Relaxed structures from a DFT study of an Al vacancy near the interface of Si3N4 on the polar faces of Al0.25Ga0.75N

They can include metastable forms and reference structures, such as a clean host or a free molecule. Learned potentials proposed many of the starting structures, and made any amorphous part.

A periodic cell (Al19Ga55H21N146Si50, net moment 1 μB), relaxed in r2SCAN:
291
Lattice="11.4786 0 0 -0.4415 11.4701 0 -0.3003 -0.2072 23.7841" pbc="T T T"
H 7.436 10.31 0.014
N 9.968 1.135 0.284
N 0.039 6.686 0.527
N 9.176 4.421 0.671
N 6.994 2.012 0.821
N 3.831 2.743 0.831
N 0.773 3.682 0.843
N 6.095 5.045 0.764
N 2.157 8.893 0.825
N 10.573 9.699 0.805
N 4.308 11.082 0.77
N 8.303 7.375 0.913
N 5.263 8.054 0.912
N 1.684 0.373 1.025
N 3.13 5.816 0.985
N 7.509 10.422 1.016
Ga 8.814 2.471 1.16
Ga 10.13 7.857 1.31
Al 9.295 11.051 1.286
Ga 6.595 0.286 1.387
Ga 5.707 3.223 1.398
Ga 2.522 4.109 1.443
Ga 10.953 4.872 1.398
Ga 7.848 5.567 1.437
Ga 1.792 7.025 1.357
N 0.787 1.03 1.489
Ga 3.55 0.972 1.474
Al 4.786 6.282 1.458
Ga 7.007 8.648 1.538
Ga 3.93 9.328 1.497
Al 0.814 10.013 1.455
N 8.88 2.499 3.226
N 9.29 10.991 3.225
N 10.981 4.833 3.328
N 10.121 7.851 3.28
N 0.884 10.114 3.321
N 6.537 0.211 3.35
N 3.458 0.961 3.383
N 5.682 3.324 3.362
N 2.566 4.038 3.409
N 7.841 5.548 3.365
N 4.843 6.337 3.38
N 1.741 7.132 3.366
N 6.974 8.633 3.45
N 3.911 9.329 3.419
Ga 10.243 1.283 3.94
Ga 7.053 2.013 3.898
Ga 9.219 4.279 3.941
Al 3.047 5.831 3.907
Ga 10.55 9.659 3.93
Ga 1.64 0.504 4.003
Ga 3.918 2.777 3.995
Ga 0.801 3.469 3.97
Al 6.106 5.063 3.976
Ga -0.019 6.605 3.991
Ga 8.348 7.346 3.97
Al 5.241 8.087 4.015
Al 2.159 8.864 4.006
Ga 7.492 10.464 3.956
Ga 4.361 11.147 4.035
N 3.01 5.848 5.84
N 1.714 0.462 5.941
N 10.129 1.235 5.905
N 7.012 1.961 5.882
N 3.912 2.751 5.931
N 0.789 3.542 5.935
N 9.264 4.303 5.897
N 6.121 5.048 5.859
N -0.017 6.563 5.942
N 8.351 7.365 5.907
N 5.207 8.139 5.891
N 2.178 8.859 5.899
N 10.556 9.655 5.877
N 7.446 10.465 5.91
N 4.385 11.137 5.979
Al 6.57 0.221 6.523
Ga 8.779 2.503 6.507
Ga 5.693 3.26 6.526
Ga 2.586 4.057 6.523
Al 10.991 4.806 6.52
Ga 7.889 5.561 6.495
Ga 4.786 6.324 6.513
Al 1.734 7.095 6.491
Ga 10.126 7.876 6.531
Ga 6.995 8.652 6.498
Al 3.91 9.371 6.527
Ga 9.231 10.924 6.541
Ga 3.482 0.972 6.583
Ga 0.398 1.749 6.598
Ga 0.843 10.137 6.571
N 6.549 0.218 8.427
N 11.003 4.793 8.416
N 7.838 5.556 8.429
N 1.737 7.099 8.379
N 6.956 8.63 8.442
N 3.932 9.334 8.412
N 3.437 1.004 8.535
N 8.769 2.503 8.451
N 5.643 3.285 8.485
N 2.623 4.008 8.484
N 4.837 6.318 8.471
N 10.117 7.915 8.471
N 0.857 10.192 8.533
N 9.225 10.917 8.492
N 0.43 1.703 8.553
Ga 9.209 4.313 9.028
Al 6.117 5.034 9.047
Ga -0.029 6.605 9.027
Ga 8.324 7.363 9.013
Al 5.233 8.092 9.027
Ga 10.094 1.237 9.118
Ga 6.992 2 9.092
Al 3.912 2.762 9.108
Ga 0.853 3.524 9.142
Ga 3.032 5.817 9.091
Ga 2.166 8.857 9.12
Ga 7.439 10.411 9.083
Ga 4.325 11.135 9.071
Al 1.731 0.454 9.183
Ga 10.567 9.694 9.199
N 9.199 4.313 10.949
N 6.133 5.001 10.939
N -0.013 6.643 10.947
N 8.348 7.383 10.92
N 5.215 8.087 10.912
N 3.909 2.767 11.005
N 2.969 5.842 11.036
N 7.435 10.412 11.044
N 4.269 11.049 11.007
N 1.695 0.454 11.101
N 10.072 1.295 11.058
N 7.043 1.981 11.061
N 0.823 3.497 11.137
N 2.185 8.806 11.082
N 10.562 9.756 11.213
Ga 10.97 4.868 11.53
Ga 6.47 0.168 11.594
Al 8.789 2.58 11.579
Ga 5.676 3.232 11.636
Ga 7.865 5.621 11.579
Ga 4.788 6.272 11.556
Ga 10.102 7.901 11.604
Ga 6.986 8.597 11.562
Al 3.933 9.267 11.61
Ga 3.483 0.97 11.716
Al 0.357 1.707 11.658
Al 1.673 7.07 11.678
Ga 2.608 4.059 11.787
Ga 9.133 11.026 11.766
Ga 0.948 10.117 11.876
H 0.228 1.503 13.233
H 3.723 1.128 13.292
N 6.089 0.009 13.422
N 8.936 2.945 13.384
N 6.973 8.28 13.446
N 10.788 5.2 13.452
N 8.07 5.77 13.493
N 5.004 6.107 13.452
N 1.388 7.152 13.546
N 9.988 7.817 13.493
N 4.053 8.692 13.553
N 5.573 3.143 13.727
N 2.948 4.276 13.658
N 9.016 -0.005 13.802
N 1.571 9.833 13.812
H 6.544 3.393 13.95
H -0.023 4.533 13.874
Si 9.142 4.566 13.934
Si 8.389 7.415 14.003
Si 5.482 7.617 14.041
H 4.257 9.625 13.951
Si -0.219 6.84 14.116
Si 4.55 4.656 14.215
H 0.437 2.646 14.292
Si 2.377 8.343 14.315
H 9.316 10.973 14.358
Si 5.596 1.342 14.45
Si 6.95 11.183 14.487
Si 8.831 1.722 14.565
N 0.542 3.388 14.997
N 7.253 1.385 15.146
Si 2.164 3.897 15.119
Si 0.887 10.605 15.105
N 1.515 0.806 15.376
N 10.66 10.647 15.522
N 9.192 4.318 15.6
N 3.36 2.737 15.707
N 8.453 7.855 15.707
N 4.647 0.463 15.769
N 10.087 1.835 15.763
N 5.676 7.653 15.751
N 6.577 10.175 15.787
N 4.698 4.834 15.947
N -0.395 6.787 15.865
Si 10.608 3.455 16.025
N 2.796 8.045 16.002
Si -0.112 0.805 16.135
Si 3.01 1.178 16.147
H 9.031 5.109 16.21
N 1.938 5.253 16.242
Si 7.024 8.584 16.291
Si 9.793 7.579 16.744
Si 4.358 7.926 16.746
N 1.272 10.02 16.743
Si 4.524 3.344 16.844
Si 5.254 10.861 16.777
H 6.41 2.066 16.933
Si 0.487 5.748 17.004
Si 3.428 5.393 17.053
Si -0.381 10.195 17.144
Si 2.494 9.163 17.45
N 4.231 9.573 17.384
N 11.063 4.206 17.465
N 5.681 2.366 17.588
H 6.79 6.048 17.696
N 2.577 1.353 17.795
N 10.29 8.908 17.781
N -0.16 0.311 17.855
N 9.38 6.429 17.935
N 4.039 6.7 17.948
N 6.83 0.117 18.031
N 7.065 8.757 18.001
N 3.473 4.003 18.055
H 2.003 0.623 18.189
N 0.59 6.744 18.438
H 8.727 2.136 18.465
Si 7.91 5.993 18.649
Si 7.35 10.352 18.728
Si 2.645 2.735 18.8
Si 10.038 3.882 18.902
Si 5.9 1.273 19.015
N 9.617 2.202 18.952
N 8.331 4.425 19.19
Si 10.55 6.508 19.22
N 2.089 8.85 19.184
Si 10.335 0.683 19.269
N 8.959 10.659 19.329
Si 10.09 9.293 19.482
Si 6.474 8.114 19.564
Si 4.248 6.272 19.674
N 4.951 -0.059 19.816
N 1.273 3.024 19.832
Si 1.589 7.264 19.791
N 10.902 4.975 19.924
N 3.781 2.311 19.994
N 5.404 4.905 20.019
N 2.546 5.858 20.125
N 7.482 6.865 20.103
N 4.866 7.915 20.123
N 6.375 2.478 20.237
N 9.884 7.771 20.161
N 6.598 9.741 20.154
Si 7.092 4.047 20.295
N 2.112 0.322 20.373
N -0.054 9.891 20.443
Si 1.688 10.066 20.425
Si 1.09 4.646 20.476
Si 4.873 3.376 20.615
Si 4.753 9.725 20.648
Si 3.743 0.747 20.652
Si 1.085 1.599 20.92
H -0.418 10.719 20.938
N 10.949 0.934 20.977
Si 8.682 7.389 21.321
N 0.694 7.371 21.407
H 0.143 8.229 21.363
N 3.106 9.874 21.531
Si 7.227 10.115 21.737
N 8.28 0.315 21.812
H 7.458 0.883 22.041
N 7.333 4.332 22.032
N 0.751 4.816 22.174
N 9.533 6.048 22.217
N 8.195 8.779 22.16
N 4.042 0.941 22.339
Si 9.712 1.265 22.34
N 4.491 3.653 22.274
N 5.503 10.133 22.253
N 1.633 2.264 22.429
N 10.079 3.051 22.354
H 5.448 6.15 22.393
Si -0.168 6.239 22.496
Si 8.956 4.411 22.677
Si 5.755 4.761 22.791
Si 4.037 10.826 22.791
Si 3.392 2.424 22.888
Si 0.336 3.341 22.959
H 1.921 8.658 23.586
H 10.21 9.452 23.566
H 7.941 7.315 23.684
H 4.995 7.903 23.674

A periodic cell (Al19Ga55H21N146Si50, net moment 1 μB), relaxed in r2SCAN:
291
Lattice="11.4786 0 0 -0.4415 11.4701 0 -0.3003 -0.2072 23.7841" pbc="T T T"
H 7.442 10.309 0.015
N 9.968 1.135 0.284
N 0.039 6.686 0.527
N 9.176 4.421 0.672
N 6.994 2.012 0.821
N 3.831 2.743 0.832
N 0.773 3.682 0.843
N 6.095 5.045 0.764
N 2.157 8.893 0.825
N 10.573 9.699 0.806
N 4.308 11.082 0.77
N 8.303 7.375 0.913
N 5.263 8.054 0.912
N 1.684 0.373 1.025
N 3.13 5.815 0.985
N 7.509 10.422 1.017
Ga 8.813 2.471 1.16
Ga 10.13 7.856 1.311
Al 9.295 11.052 1.287
Ga 6.596 0.286 1.387
Ga 5.706 3.223 1.398
Ga 2.522 4.109 1.444
Ga 10.953 4.872 1.398
Ga 7.848 5.567 1.437
Ga 1.791 7.025 1.357
N 0.787 1.03 1.489
Ga 3.55 0.972 1.474
Al 4.786 6.282 1.458
Ga 7.007 8.648 1.538
Ga 3.93 9.328 1.497
Al 0.814 10.012 1.455
N 8.88 2.499 3.226
N 9.29 10.991 3.226
N 10.981 4.833 3.328
N 10.121 7.851 3.281
N 0.884 10.114 3.321
N 6.537 0.21 3.35
N 3.458 0.961 3.383
N 5.682 3.324 3.362
N 2.566 4.038 3.41
N 7.841 5.548 3.365
N 4.843 6.337 3.381
N 1.741 7.132 3.366
N 6.973 8.633 3.45
N 3.911 9.329 3.419
Ga 10.243 1.283 3.94
Ga 7.053 2.013 3.898
Ga 9.219 4.279 3.941
Al 3.047 5.831 3.907
Ga 10.55 9.659 3.93
Ga 1.64 0.504 4.003
Ga 3.918 2.776 3.995
Ga 0.801 3.469 3.97
Al 6.106 5.063 3.977
Ga -0.019 6.605 3.991
Ga 8.347 7.346 3.97
Al 5.241 8.087 4.015
Al 2.159 8.864 4.007
Ga 7.492 10.464 3.956
Ga 4.361 11.147 4.035
N 3.01 5.847 5.84
N 1.713 0.461 5.941
N 10.129 1.235 5.905
N 7.011 1.961 5.882
N 3.912 2.751 5.931
N 0.789 3.542 5.935
N 9.264 4.302 5.897
N 6.12 5.048 5.859
N -0.018 6.563 5.942
N 8.351 7.365 5.907
N 5.206 8.138 5.892
N 2.178 8.859 5.9
N 10.556 9.655 5.877
N 7.445 10.465 5.91
N 4.385 11.137 5.979
Al 6.57 0.221 6.523
Ga 8.779 2.503 6.507
Ga 5.693 3.26 6.526
Ga 2.586 4.057 6.524
Al 10.991 4.806 6.52
Ga 7.889 5.561 6.495
Ga 4.786 6.324 6.513
Al 1.734 7.095 6.491
Ga 10.126 7.875 6.531
Ga 6.995 8.652 6.498
Al 3.91 9.371 6.527
Ga 9.231 10.924 6.541
Ga 3.482 0.971 6.583
Ga 0.398 1.749 6.598
Ga 0.843 10.137 6.571
N 6.548 0.218 8.427
N 11.003 4.793 8.416
N 7.837 5.556 8.429
N 1.737 7.099 8.379
N 6.956 8.63 8.442
N 3.932 9.333 8.412
N 3.436 1.004 8.536
N 8.769 2.502 8.451
N 5.643 3.284 8.485
N 2.623 4.008 8.484
N 4.837 6.318 8.471
N 10.117 7.915 8.471
N 0.857 10.192 8.533
N 9.225 10.916 8.492
N 0.43 1.703 8.554
Ga 9.209 4.313 9.028
Al 6.117 5.034 9.047
Ga -0.029 6.605 9.027
Ga 8.324 7.362 9.013
Al 5.233 8.092 9.027
Ga 10.094 1.236 9.118
Ga 6.991 2 9.092
Al 3.912 2.761 9.108
Ga 0.853 3.524 9.143
Ga 3.032 5.817 9.091
Ga 2.166 8.857 9.12
Ga 7.439 10.411 9.084
Ga 4.325 11.135 9.071
Al 1.731 0.454 9.183
Ga 10.566 9.694 9.199
N 9.199 4.312 10.949
N 6.133 5.001 10.939
N -0.013 6.643 10.948
N 8.348 7.383 10.92
N 5.214 8.087 10.912
N 3.909 2.767 11.005
N 2.969 5.842 11.036
N 7.435 10.412 11.044
N 4.269 11.049 11.007
N 1.695 0.454 11.101
N 10.072 1.295 11.058
N 7.043 1.981 11.061
N 0.823 3.497 11.137
N 2.185 8.806 11.082
N 10.562 9.756 11.213
Ga 10.97 4.868 11.53
Ga 6.47 0.168 11.594
Al 8.789 2.579 11.579
Ga 5.676 3.231 11.636
Ga 7.865 5.621 11.579
Ga 4.788 6.271 11.556
Ga 10.102 7.901 11.604
Ga 6.986 8.597 11.562
Al 3.933 9.267 11.61
Ga 3.483 0.97 11.716
Al 0.356 1.706 11.658
Al 1.673 7.07 11.678
Ga 2.608 4.059 11.787
Ga 9.133 11.026 11.766
Ga 0.948 10.117 11.876
H 0.227 1.502 13.233
H 3.723 1.128 13.292
N 6.089 0.008 13.422
N 8.937 2.945 13.384
N 6.973 8.28 13.446
N 10.788 5.2 13.452
N 8.07 5.77 13.493
N 5.004 6.107 13.452
N 1.388 7.151 13.546
N 9.987 7.817 13.493
N 4.053 8.692 13.553
N 5.572 3.143 13.728
N 2.948 4.276 13.658
N 9.016 -0.005 13.802
N 1.571 9.833 13.813
H 6.544 3.393 13.95
H -0.023 4.533 13.874
Si 9.142 4.565 13.934
Si 8.389 7.415 14.003
Si 5.482 7.617 14.041
H 4.257 9.625 13.952
Si -0.219 6.84 14.116
Si 4.55 4.655 14.215
H 0.436 2.646 14.293
Si 2.377 8.343 14.315
H 9.316 10.973 14.358
Si 5.596 1.342 14.45
Si 6.951 11.183 14.487
Si 8.831 1.722 14.565
N 0.542 3.388 14.998
N 7.253 1.385 15.146
Si 2.163 3.897 15.119
Si 0.887 10.605 15.105
N 1.516 0.806 15.376
N 10.66 10.647 15.522
N 9.192 4.317 15.6
N 3.36 2.736 15.707
N 8.453 7.854 15.707
N 4.647 0.463 15.769
N 10.087 1.835 15.763
N 5.676 7.653 15.751
N 6.577 10.175 15.787
N 4.698 4.834 15.947
N -0.395 6.786 15.865
Si 10.607 3.455 16.025
N 2.796 8.045 16.002
Si -0.112 0.805 16.135
Si 3.01 1.177 16.147
H 9.031 5.108 16.21
N 1.937 5.252 16.242
Si 7.024 8.584 16.291
Si 9.792 7.579 16.744
Si 4.358 7.926 16.746
N 1.272 10.02 16.743
Si 4.524 3.344 16.844
Si 5.254 10.861 16.777
H 6.41 2.066 16.934
Si 0.487 5.747 17.005
Si 3.428 5.392 17.053
Si -0.381 10.194 17.144
Si 2.494 9.163 17.45
N 4.23 9.573 17.384
N 11.062 4.206 17.465
N 5.681 2.366 17.588
H 6.79 6.048 17.696
N 2.577 1.353 17.795
N 10.29 8.908 17.781
N -0.16 0.311 17.855
N 9.38 6.429 17.936
N 4.039 6.7 17.949
N 6.83 0.117 18.031
N 7.064 8.756 18.001
N 3.473 4.002 18.055
H 2.004 0.622 18.189
N 0.59 6.744 18.438
H 8.726 2.135 18.466
Si 7.91 5.993 18.649
Si 7.349 10.351 18.728
Si 2.645 2.734 18.8
Si 10.038 3.882 18.902
Si 5.899 1.273 19.015
N 9.617 2.201 18.952
N 8.33 4.425 19.19
Si 10.549 6.508 19.22
N 2.089 8.849 19.184
Si 10.335 0.682 19.269
N 8.958 10.659 19.329
Si 10.09 9.293 19.482
Si 6.473 8.114 19.564
Si 4.247 6.272 19.675
N 4.951 -0.059 19.816
N 1.272 3.024 19.832
Si 1.589 7.264 19.791
N 10.901 4.975 19.924
N 3.78 2.311 19.995
N 5.404 4.905 20.02
N 2.546 5.857 20.125
N 7.482 6.865 20.103
N 4.865 7.915 20.123
N 6.375 2.478 20.237
N 9.884 7.77 20.161
N 6.598 9.741 20.154
Si 7.091 4.047 20.295
N 2.111 0.322 20.373
N -0.054 9.891 20.442
Si 1.688 10.066 20.425
Si 1.089 4.646 20.476
Si 4.873 3.375 20.615
Si 4.752 9.725 20.648
Si 3.743 0.747 20.652
Si 1.084 1.598 20.92
H -0.418 10.719 20.938
N 10.949 0.934 20.977
Si 8.682 7.389 21.321
N 0.693 7.371 21.407
H 0.142 8.228 21.363
N 3.105 9.874 21.531
Si 7.227 10.115 21.737
N 8.279 0.315 21.813
H 7.458 0.883 22.044
N 7.333 4.332 22.032
N 0.751 4.816 22.174
N 9.533 6.048 22.217
N 8.194 8.779 22.16
N 4.042 0.941 22.339
Si 9.712 1.265 22.341
N 4.491 3.653 22.274
N 5.502 10.133 22.253
N 1.633 2.263 22.429
N 10.079 3.05 22.355
H 5.448 6.15 22.393
Si -0.169 6.239 22.496
Si 8.956 4.411 22.677
Si 5.754 4.761 22.791
Si 4.037 10.825 22.791
Si 3.392 2.424 22.889
Si 0.336 3.341 22.959
H 1.921 8.657 23.587
H 10.209 9.453 23.566
H 7.941 7.315 23.684
H 4.995 7.903 23.675

A periodic cell (Al19Ga55H21N146Si50, net moment 1 μB), relaxed in r2SCAN:
291
Lattice="11.4786 0 0 -0.4415 11.4701 0 -0.3003 -0.2072 23.7841" pbc="T T T"
H 7.207 10.358 0.004
N 9.973 1.149 0.308
N 0.026 6.74 0.515
N 9.163 4.444 0.665
N 6.968 2.038 0.814
N 3.792 2.782 0.836
N 0.778 3.722 0.849
N 6.067 5.082 0.761
N 10.549 9.763 0.826
N 4.158 11.185 0.797
N 3.097 5.947 0.94
N 8.283 7.415 0.913
N 5.197 8.133 0.913
N 2.016 9.129 0.913
N 7.403 10.455 0.991
Ga 8.796 2.485 1.144
Al 9.2 11.038 1.228
Ga 10.124 7.906 1.301
Ga 6.504 0.337 1.405
Ga 5.682 3.246 1.393
Ga 2.532 4.219 1.385
Ga 10.946 4.915 1.371
Ga 7.836 5.595 1.424
Al 4.764 6.345 1.44
Ga 1.754 7.157 1.356
Ga 6.963 8.673 1.531
Ga 3.855 9.415 1.52
Ga 3.293 1.09 1.588
Al 0.678 10.304 1.633
N 1.196 0.842 1.892
N 0.648 1.482 3.071
N 8.89 2.484 3.199
N 9.258 10.894 3.179
N 11.006 4.818 3.299
N 10.13 7.832 3.275
N 6.57 0.209 3.359
N 5.712 3.329 3.359
N 2.659 4.071 3.359
N 7.861 5.539 3.352
N 4.859 6.344 3.366
N 1.756 7.115 3.366
N 6.972 8.615 3.444
N 3.918 9.332 3.443
N 3.567 0.955 3.472
N 0.894 10.044 3.452
Ga 10.191 1.175 3.806
Ga 0.902 3.483 3.8
Ga 7.07 2.015 3.892
Ga 9.245 4.262 3.914
Al 3.077 5.838 3.9
Ga 7.492 10.432 3.947
Ga 3.967 2.791 4.013
Al 6.125 5.068 3.963
Ga -0.005 6.588 3.978
Ga 8.355 7.334 3.957
Al 5.248 8.083 4.014
Al 2.181 8.815 4.037
Ga 10.539 9.616 3.968
Ga 1.857 0.326 4.127
Ga 4.429 11.133 4.061
N 10.177 1.208 5.798
N 0.815 3.493 5.81
N 6.14 5.041 5.849
N 3.029 5.833 5.835
N 7.036 1.948 5.877
N 3.941 2.745 5.944
N 9.285 4.284 5.87
N 0.003 6.541 5.93
N 8.367 7.349 5.897
N 5.224 8.125 5.894
N 2.204 8.832 5.928
N 10.567 9.63 5.903
N 7.465 10.45 5.905
N 1.755 0.43 6.006
N 4.417 11.119 6.005
Al 6.599 0.209 6.529
Ga 8.82 2.477 6.463
Ga 5.725 3.256 6.527
Ga 2.594 4.037 6.495
Al 11.025 4.768 6.466
Ga 7.912 5.543 6.481
Ga 4.805 6.31 6.513
Al 1.753 7.071 6.498
Ga 10.139 7.844 6.535
Ga 7.014 8.636 6.498
Al 3.933 9.354 6.543
Ga 9.251 10.916 6.526
Ga 3.53 0.965 6.611
Ga 0.419 1.734 6.556
Ga 0.859 10.096 6.6
N 6.571 0.207 8.431
N 8.797 2.482 8.416
N 11.03 4.767 8.375
N 7.859 5.539 8.417
N 1.752 7.08 8.383
N 6.974 8.617 8.441
N 3.95 9.32 8.425
N 0.446 1.69 8.52
N 5.666 3.274 8.484
N 2.634 3.992 8.463
N 4.855 6.304 8.471
N 10.133 7.894 8.472
N 0.872 10.171 8.55
N 9.244 10.909 8.479
N 3.462 0.993 8.552
Ga 9.235 4.293 9.002
Al 6.138 5.023 9.044
Ga -0.014 6.579 9.018
Ga 8.339 7.345 9.01
Al 5.25 8.079 9.031
Ga 10.116 1.225 9.109
Ga 7.019 1.99 9.083
Al 3.931 2.755 9.105
Ga 0.869 3.507 9.129
Ga 3.047 5.799 9.086
Ga 2.183 8.837 9.129
Ga 7.459 10.399 9.082
Ga 4.348 11.122 9.08
Al 1.746 0.443 9.175
Ga 10.578 9.678 9.198
N 9.215 4.302 10.928
N 6.148 4.995 10.937
N -0.002 6.629 10.941
N 8.358 7.374 10.916
N 5.226 8.078 10.914
N 10.086 1.287 11.049
N 3.923 2.764 11.002
N 2.982 5.832 11.032
N 7.448 10.404 11.042
N 4.283 11.041 11.013
N 1.704 0.447 11.094
N 7.06 1.975 11.055
N 0.835 3.487 11.124
N 2.196 8.795 11.088
N 10.571 9.746 11.21
Ga 10.981 4.856 11.526
Ga 6.484 0.163 11.595
Al 8.805 2.574 11.573
Ga 5.691 3.226 11.633
Ga 7.881 5.612 11.572
Ga 4.801 6.263 11.555
Ga 10.111 7.89 11.601
Ga 6.997 8.588 11.561
Al 3.944 9.259 11.613
Ga 3.493 0.964 11.711
Al 0.369 1.699 11.654
Al 1.682 7.058 11.678
Ga 2.619 4.051 11.784
Ga 9.143 11.019 11.765
Ga 0.957 10.11 11.873
H 0.238 1.504 13.229
H 3.72 1.125 13.288
N 6.095 0.013 13.423
N 8.944 2.945 13.376
N 10.792 5.198 13.447
N 6.974 8.28 13.445
N 8.075 5.769 13.487
N 5.009 6.107 13.453
N 1.389 7.151 13.545
N 9.988 7.816 13.492
N 4.055 8.692 13.555
N 5.575 3.145 13.728
N 2.947 4.279 13.656
N 9.018 -0.003 13.802
N 1.568 9.833 13.813
H -0.02 4.532 13.874
Si 9.146 4.565 13.93
H 6.544 3.399 13.953
Si 8.389 7.415 14.004
Si 5.484 7.618 14.043
H 4.259 9.625 13.954
Si -0.219 6.84 14.116
Si 4.549 4.658 14.216
H 0.438 2.648 14.297
Si 2.376 8.345 14.315
H 9.319 10.977 14.36
Si 5.601 1.347 14.453
Si 6.954 11.187 14.491
Si 8.834 1.725 14.562
N 0.541 3.392 14.999
N 7.257 1.391 15.147
Si 2.161 3.905 15.119
Si 0.883 10.606 15.106
N 1.513 0.808 15.375
N 10.656 10.651 15.522
N 9.191 4.318 15.596
N 3.357 2.744 15.706
N 8.447 7.859 15.709
N 4.646 0.472 15.769
N 10.088 1.839 15.761
N 5.673 7.661 15.754
N 6.577 10.183 15.794
N 4.692 4.843 15.947
N -0.402 6.79 15.864
Si 10.606 3.459 16.026
N 2.792 8.05 16.002
Si -0.114 0.808 16.137
Si 3.006 1.185 16.146
H 9.023 5.109 16.205
N 1.931 5.262 16.24
Si 7.019 8.591 16.301
Si 9.786 7.583 16.746
Si 4.354 7.935 16.748
N 1.264 10.022 16.744
Si 4.516 3.354 16.846
Si 5.25 10.87 16.782
H 6.403 2.078 16.942
Si 0.48 5.754 17.006
Si 3.421 5.404 17.053
Si -0.389 10.199 17.146
N 4.223 9.582 17.383
N 11.056 4.212 17.467
Si 2.488 9.17 17.453
N 5.671 2.377 17.592
H 6.781 6.057 17.695
N 2.564 1.365 17.791
N 10.278 8.915 17.782
N -0.17 0.315 17.857
N 9.37 6.435 17.937
N 6.815 0.128 18.04
N 4.034 6.71 17.952
N 7.048 8.768 18.014
N 3.461 4.014 18.052
H 1.99 0.634 18.186
N 0.579 6.753 18.437
H 8.712 2.145 18.472
Si 7.898 6.003 18.651
Si 7.33 10.362 18.744
Si 2.634 2.746 18.798
N 9.607 2.211 18.95
Si 10.025 3.892 18.902
Si 5.88 1.285 19.022
N 8.318 4.435 19.193
Si 10.539 6.518 19.223
N 2.08 8.861 19.187
Si 10.321 0.69 19.272
N 8.942 10.668 19.333
Si 10.074 9.302 19.482
Si 6.453 8.126 19.578
Si 4.234 6.283 19.681
N 4.933 -0.054 19.821
N 1.268 3.034 19.841
Si 1.578 7.275 19.79
N 10.891 4.983 19.923
N 3.78 2.32 19.979
N 5.39 4.914 20.023
N 2.533 5.866 20.124
N 7.465 6.874 20.105
N 4.845 7.927 20.138
N 6.364 2.488 20.245
N 9.867 7.78 20.162
N 6.575 9.754 20.175
Si 7.077 4.058 20.298
N 2.095 0.336 20.368
N -0.07 9.901 20.441
Si 1.672 10.079 20.425
Si 1.078 4.657 20.479
Si 3.726 0.762 20.647
Si 4.86 3.385 20.621
Si 4.729 9.742 20.672
Si 1.067 1.607 20.924
H -0.434 10.731 20.934
N 10.934 0.943 20.981
Si 8.666 7.397 21.324
N 0.68 7.38 21.396
H 0.129 8.238 21.354
N 3.078 9.894 21.544
N 8.27 0.32 21.83
Si 7.211 10.125 21.757
N 7.316 4.349 22.033
H 7.45 0.89 22.063
N 0.738 4.824 22.174
N 9.524 6.056 22.212
N 8.171 8.78 22.168
N 4.027 0.972 22.325
N 4.468 3.672 22.277
N 5.468 10.163 22.283
Si 9.705 1.269 22.361
N 1.611 2.259 22.443
N 10.067 3.058 22.365
H 5.431 6.174 22.386
Si -0.176 6.255 22.491
Si 8.943 4.424 22.673
Si 5.734 4.785 22.787
Si 3.985 10.864 22.815
Si 3.372 2.436 22.895
Si 0.322 3.351 22.971
H 10.309 9.517 23.588
H 7.926 7.363 23.684
H 4.927 7.987 23.676
H 1.763 8.907 23.673
